[PBE] monoclinic MnCaO2 (C2/m): density ρ = 4.227 g cm⁻³, average distance from each atom to its closest neighbor = 2.295 Å, length of lattice vector a = 5.705 Å, b = 3.303 Å, c = 5.635 Å, angle β between the conventional lattice vectors a and c = 110.0 degrees
[PBE] HfSnO4 (P21/c): density ρ = 7.868 g cm⁻³, average distance from each atom to its closest neighbor = 2.088 Å, length of lattice vector a = 5.840 Å, b = 4.843 Å, c = 5.825 Å, angle β between the conventional lattice vectors a and c = 112.3 degrees